With r2SCAN+rVV10, we obtain for the (101) surface plane of La₅Se₄S₄ (I4̄) a surface energy of 0.62 J/m².
Calculations on Zn on In's site in InOBr (Pmmn) with derived from HSE06, and from the study of a defect (r2SCAN+rVV10, against HSE06's band edges, with one trapped carrier's self-interaction removed) yield a distance of the dopant's acceptor level from the nearer band edge of 1.36 eV.
Calculations on CuHg2GaS4 (I-42m) with r2SCAN yield a density of 6.24 g/cm³, an energy above competing phases of 33 meV/atom and a cohesive energy of 2.88 eV/atom.
Calculations on TiCuAg₂ (P4/nmm) with r2SCAN yield a density of 8.61 g/cm³, an energy above competing phases of 24 meV/atom, a cohesive energy of 3.63 eV/atom and a states at Fermi level of 0.39 per eV per atom.
With r2SCANh, we obtain for Cu11MnSiO4(PO4)3 (P1) a density of 5.12 g/cm³ and an energy above competing phases of 115 meV/atom.
Calculations on Lu₂WO₆ (P4₂/mnm) with r2SCANh yield a formation energy of -3.21 eV per atom.
Calculations on the (101̄0) surface plane of Ca₃Sc₈In₃S₁₆ (P6₃/mmc) with r2SCAN+rVV10 yield a surface energy of 0.81 J/m².
Calculations on Ag₂SnSe₂S (Cmc2₁) with r2SCAN+rVV10 yield a volume of 26.0 Å³ per atom.
With a learned potential, harmonic, on a structure that the potential relaxed and DFT didn't, we obtain for Zr₂AsN₂ (P3̄m1) a lowest optical phonon at Γ (negative if imaginary) by a learned potential of 125 cm⁻¹, a highest phonon at Γ without the LO shift by a learned potential of 608 cm⁻¹, a lowest phonon among the waves that double the cell (negative if imaginary) by a learned potential of 68 cm⁻¹, a most imaginary phonon (negative, or 0 if there is none) by a learned potential of 0 cm⁻¹, a top of the phonon spectrum by a learned potential of 706 cm⁻¹ and a mean phonon frequency by a learned potential of 320 cm⁻¹.
Calculations on CuP₂O₆ (C2/c) with r2SCAN+U+rVV10 yield a density of 3.46 g/cm³ and an energy above competing phases of 37 meV/atom.
Calculations on Si on the P site in BPH (Cm) with a hydrogen-like model (on r2SCAN+rVV10's band mass) (remark: a hydrogen-like estimate) yield a dopant acceptor level above the valence-band top of 0.20 eV and a defect's deepest level, from the nearer band edge of 0.20 eV.
With r2SCAN, we obtain for Lu₄Si₆P₃N₁₇ (Cm) a density of 5.48 g/cm³, an energy above competing phases of 86 meV/atom and a cohesive energy of 5.87 eV/atom.